DFT results

r2SCAN+U gives orthorhombic Al1 Ir2 O12 V3 [Imm2] an energy of formation of -2.0 eV/atom.
B3LYP predicts that monoclinic O8 Sn1 Ti3 [C2/m] has a net moment of 0.0 μB/atom.
r2SCAN, at 300 K with vibrations predicts that Nd2Cu3Zn3Ge3 [P-62m] has a volume at 300 K with vibrations by r2SCAN of 18.15 Å³ per atom.
r2SCAN+rVV10 predicts that tetragonal Cd4 Mg1 S5 [I-4] has a net moment of 0.0 μB/atom.
r2SCAN gives monoclinic Ir1 Re1 Si2 [P2_1] a bulk modulus of 206 GPa.
r2SCAN predicts that trigonal Cu2 Dy1 P2 [P-3m1] has a density of 6.98 g/cm³, an energy above competing phases of -17 meV/atom and a states at Fermi level of 0.44 per eV per atom.
r2SCAN, for the best-conducting or the mean polarisation predicts that hexagonal Hg2 Mg1 [P6_222] has an energy of the lowest plasmon for the best-conducting or the mean polarisation of 8.18 eV.
r2SCAN+rVV10 predicts that Ra3PbO [P63/mmc] has a density of 8.29 g/cm³, an energy above competing phases of 26 meV/atom and a cohesive energy of 3.60 eV/atom.
r2SCAN gives the (101) surface of chalcopyrite ZnGeSb2 [I-42d] (remark: may be polar) a surface energy of 0.6 J/m2.
HSE06 predicts that hexagonal Cs1 P1 Pb1 [P6_3mc] has a computed band gap of 0.9 eV.
PBEsol predicts that tetragonal Ag3 Hf1 Pd2 [P4/mmm] has a density of 11.91 g/cm³, an energy above competing phases of 63 meV/atom and a states at Fermi level of 0.29 per eV per atom.
HSE06 predicts that rock-salt MgTe has a static permittivity of 24. When MgTe (β, wurtzite, P63mc) is measured, the static permittivity is 6.1.
r2SCAN predicts that tetragonal Ac4 S3 Sb1 [I4/mmm] has a shear modulus of 35 GPa and a Young's modulus of 89 GPa.
r2SCAN predicts that cubic Ti2 Tl1 W1 [Fm-3m] has a bulk modulus of 159 GPa.
G0W0 from r2SCAN, with spin-orbit coupling where it matters, averaged at 300 K gives Cd3Ga2As2Se2S [Imm2] (start: r²SCAN, carriers: electrons) a mean electron mass by G0W0 of 0.09 mₑ.
r2SCAN gives monoclinic Ni1 P4 Pd1 [P2/m] (spin-orbit: if heavy) a phonon-limited resistivity at 300 K along the best direction in r2SCAN, with any correction for spin-orbit coupling of 15.18 μΩ cm, a ratio of the highest to the lowest resistivity by direction in r2SCAN, with any correction for spin-orbit coupling of 1.69, a phonon-limited resistivity at 77 K by Ziman's formula in r2SCAN, with any correction for spin-orbit coupling of 1.70 μΩ cm, a rise of the phonon-limited resistivity with temperature at 300 K in r2SCAN, with any correction for spin-orbit coupling of 0.426 % per K, a Drude lifetime of the electrons at 300 K in r2SCAN, with any correction for spin-orbit coupling of 37.0 fs and a plasma energy in r2SCAN, with any correction for spin-orbit coupling of 2.67 eV.